First-principles data

A W substitutional in C (Fd-3m) (charge +2, W relaxed off the site, no free-carrier scattering, 1e20 defects/cm³) was studied in r2SCAN + T-matrix and Boltzmann transport (remark: this method missed its lab check on dopants that give free carriers), where its average phonon-defect relaxation rate 1/τ at 4 THz, mass mismatch only equals 26 ns⁻¹, its average phonon-defect relaxation rate 1/τ at 6 THz, mass mismatch only equals 1400 ns⁻¹, its average phonon-defect relaxation rate 1/τ at 8 THz, mass mismatch only equals 240 ns⁻¹, its average phonon-defect relaxation rate 1/τ at 12 THz, mass mismatch only equals 75 ns⁻¹, its average phonon-defect relaxation rate 1/τ at 16 THz, mass mismatch only equals 54 ns⁻¹ and its average phonon-defect relaxation rate 1/τ at 24 THz, mass mismatch only equals 76 ns⁻¹.